{"compound": "Sc4SiSe3", "space_group": "I4/mmm", "method": "DFT-r2SCAN", "formation energy [eV/atom]": -1.62}
{"compound": "PrRhIn", "space_group": "P-62m, no. 189", "method": "DFT-r2SCAN", "bulk modulus [GPa]": 96}
{"compound": "SrCd2As2", "space_group": "P-3m1, no. 164", "method": "DFT-r2SCAN", "volume [Å³/atom]": 25.9}
{"compound": "Mn2Al", "space_group": "I4/mmm", "system": "no spin", "method": "r2SCAN+rVV10", "density [g/cm³]": 6.75, "cohesive energy [eV/atom]": 3.56, "states at Fermi level [per eV per atom]": 0.935}
{"compound": "TaPt4(301)", "space_group": "I4/m, no. 87", "method": "DFT-r2SCAN", "work function [eV]": 4.86}
{"compound": "BaMnPF", "space_group": "P4/nmm", "method": "r2SCAN+rVV10", "largest atomic moment [μB]": 3.82, "magnetisation [T]": 0.00, "lead of parallel spins over the best other order [meV per magnetic atom]": -515}
{"compound": "ZrWSi(101)", "space_group": "Pnma, no. 62", "method": "DFT-r2SCAN", "surface energy [J/m2]": 2.41}
{"compound": "Mg2HgSe3", "space_group": "Cc, no. 9", "method": "a fit to the RPA's screening (on r2SCAN's bands)", "inverse range of the screening [Å⁻¹]": 1.14}
{"compound": "Na2ZrO3", "space_group": "C2/c, no. 15", "method": "DFT-r2SCAN", "depth of the self-trapped electron's level [eV]": 1.09, "electron self-trapping energy [eV]": 0.24, "depth of the level of an electron self-trapped on Zr [eV]": 1.09}
{"compound": "YFe5Al7(001)", "space_group": "Imm2, no. 44", "method": "DFT-r2SCAN", "adsorption energy of H by r2SCAN [eV]": -0.796, "adsorption energy of CO by r2SCAN [eV]": -1.99, "adsorption energy of H less that of CO by r2SCAN [eV]": 1.19}
{"compound": "wurtz-stannite Cu2HgSiS4", "method": "DFT-r2SCAN", "volume [Å³/atom]": 19.2}
{"compound": "Ti2VO5", "space_group": "C2/c, no. 15", "method": "r2SCAN+U+rVV10", "largest atomic moment [μB]": 2.00, "magnetisation [T]": 0.00, "lead of parallel spins over the best other order [meV per magnetic atom]": -4}
{"compound": "ZnO", "method": "B3LYP", "computed least direct gap [eV]": 2.78, "density [g/cm³]": 5.51, "energy above competing phases [meV/atom]": -1030, "expt.": "band gap = 3.35 eV (hexagonal), density = 5.606 g/cm³ (bulk)"}
{"compound": "Cs3GaSe3", "space_group": "P21/c", "method": "DFT-r2SCAN", "computed band gap [eV]": 2.67}
{"compound": "Y2AsSe", "space_group": "P4/mmm", "method": "DFT-r2SCAN", "density [g/cm³]": 5.69, "energy above competing phases [meV/atom]": 10, "cohesive energy [eV/atom]": 5.38, "states at Fermi level [per eV per atom]": 0.31}
{"compound": "Ta2Co", "space_group": "I4/mcm, no. 140", "method": "r2SCAN+rVV10", "formation energy [eV/atom]": -0.18}
{"compound": "Hf4SiC2", "space_group": "Cmcm, no. 63", "system": "dilute P impurity", "method": "DFT-r2SCAN", "heat of solution of P [eV]": -2.57, "heat of solution of P at saturation [eV]": -0.04, "change of volume by one atom of P [Å³]": -2.3}
{"compound": "ScZr3", "space_group": "P63/mmc", "method": "r2SCAN+rVV10", "density [g/cm³]": 5.67, "energy above competing phases [meV/atom]": 9, "cohesive energy [eV/atom]": 5.55, "states at Fermi level [per eV per atom]": 0.70}
{"compound": "SrNi2(AsO4)2", "space_group": "I41cd, no. 110", "method": "r2SCAN+U", "formation energy [eV/atom]": -1.83}
{"compound": "Rb2HgSe2(011)", "space_group": "Ibam, no. 72", "method": "r2SCAN+rVV10", "surface energy [J/m2]": 0.27}
{"compound": "W5InB18", "space_group": "P3m1", "method": "DFT-r2SCAN", "net magnetic moment [μB/atom]": 0.00}
{"compound": "TiFe15P64", "space_group": "C2, no. 5", "method": "DFT-r2SCAN", "volume [Å³/atom]": 14.3}
{"compound": "LaBiO3", "space_group": "R3c, no. 161", "method": "DFT-r2SCAN", "net magnetic moment [μB/atom]": 0.00}
{"compound": "Sr3Fe2O5", "space_group": "Immm, no. 71", "method": "DFT-r2SCAN", "elongation of the equilibrium shape": 1.01, "flatness of the equilibrium shape": 1.16, "share of the equilibrium shape on its main form of face [%]": 39, "mean surface energy of the equilibrium shape [J/m²]": 0.85, "formation energy of a 5 nm particle [eV per atom]": -2.289, "sphericity of the equilibrium shape": 0.88}